r2SCAN meta-GGA run on YbB12 (space group Fm-3m) finished: calculated band gap = 0.00 eV [experiment: optical gap = 0.04 eV (Kondo insulator gap, approximate value, optical conductivity)]
G0W0 with spin-orbit coupling run on tetragonal In3AgP2Se2 (space group P-4m2) finished: calculated band gap = 0.84 eV
r2SCAN meta-GGA run on HfNb5C4 (space group C2/m) finished: calculated band gap = 0.00 eV
HSE06+D3 run on tetragonal TlNaTe (space group P4/nmm) finished: calculated band gap = 1.58 eV
HSE06 hybrid DFT run on tetragonal RbLaSiC4N8 (space group I-4) finished: calculated band gap = 5.79 eV
HSE06 hybrid DFT run on orthorhombic UMg2SrN4 (space group Fmm2) finished: calculated band gap = 2.52 eV
HSE06 hybrid DFT run on Bi2TiO5 (space group Cmc21) finished: calculated band gap = 3.89 eV
HSE06 hybrid DFT run on AgCdGaTe3 (space group Cc) finished: calculated band gap = 1.05 eV
r2SCAN+rVV10 run on tetragonal Sc2SbTe (space group P4/mmm) finished: calculated band gap = 0.00 eV
r2SCAN+rVV10 run on tetragonal Y2PbO2 (space group I4/mmm) finished: calculated band gap = 0.00 eV
r2SCAN+rVV10 run on Tm5S7 (space group C2/m) (remark: 4f levels left out) finished: calculated band gap = 0.00 eV
HSE06 hybrid DFT run on tetragonal Hg4MgTe5 (space group I-4m2) finished: calculated band gap = 0.49 eV